First-principles data

| Crystal | Space group | Theory | Formation enthalpy [eV atom⁻¹] |
|---|---|---|---|
| InSb3Se3Te3 | Pm, monoclinic | rVV10 | -0.21 |
| CuCd2GaTe4 | I-42m, tetragonal | r²SCAN | -0.43 |
| PtNiAgAl3 | P4mm, tetragonal | r²SCAN | -0.56 |
| Sn3AsO4F3 | R3 | SevenNet-0 (machine-learned potential) | -1.72 |
| Zr4TiNb3Ge4 | I-42m, tetragonal | r2SCAN+SOC | -0.78 |
| SnSiO4 | Pmmm | r²SCAN | -2.12 |
| K2AuH | R-3m | MS1 | -0.20 |
| ordered NI0.5Br0.5Cl | P-1, triclinic | r2SCAN+D4 | -0.21 |
| MgCdZnTe3 | P1, triclinic | PBEsol | -0.53 |
| BaRhO2 | Cmcm, orthorhombic | r2SCAN+D3(BJ) | -1.91 |
| ZrSn2Te6 | R-3, rhombohedral | r2SCAN+D3(BJ) | -0.39 |
| ordered SrAl1.5Ga0.5S2Se2 | Pm, monoclinic | r2SCAN+D4 | -1.54 |